r²SCAN predicts that a Ga atom (bonded to 5 O; 3.58 Å from the defect) at an O vacancy (charge +2; the missing O was bonded to 3 In; nearest metals In at 2.3 Å, In at 2.5 Å, In at 2.7 Å, Ga at 3.2 Å and Ga at 3.6 Å) in amorphous InGaZnO4 of low density (4.75 g/cm³) (remark: not checked against measurements; a learned potential made the glass; without the cell's charged background, about 0.2 eV higher per unit of positive charge; with the core hole its sign may differ) has an initial-state Ga 1s core-level shift (CLS) from the mean Ga binding energy in the defect-free film of -0.05 eV and an initial-state Ga 1s core-level shift (CLS) from the same atom's binding energy in the pristine structure of 0.27 eV.